DFT results

The reaction [C2H3O2]* + Ru(dmpd)2 → dmpd* + [C2H3O2]Ru(dmpd) (Ru(dmpd)2 = bis(2,4-dimethylpentadienyl)ruthenium) at a full inhibitor layer of acetic acid (bound by AcOH + OH* → C2H3O2* + H2O; 0.7 per nm²) on SiOCH model surface of methylated a-SiO2 (2.8 Si-CH3/nm², 1.4 OH/nm²) (cell footprint 1.45 nm², gas pressure set to 10 Pa) was studied in transition-state theory on r²SCAN+rVV10 (remark: not checked against measurements; a higher saddle may lie on the way; a spectator ligand has slipped on or left its metal; from a constrained structure, not a true saddle; one patch of a glass that a learned potential made; the by-product is still bonded; the slab may have a lower form; with estimated vibrations), where its log10 of the net rate per site in s⁻¹, ignoring competing reactions (150 °C) equals -38.0, its log10 of the net rate per site in s⁻¹, ignoring competing reactions (250 °C) equals -30.8 and its log10 of the net rate per site in s⁻¹, ignoring competing reactions (350 °C) equals -26.0.